Computed values

ZrSe2, P substituting for Se in a sheet, 12.5% P / RPBE / work function 5.8 eV